First-principles data

* YInSnBr₆(112̄0) (space group No. 149), 11.1 Å thick layer: DFT-PBEsol ionization energy 6.01 eV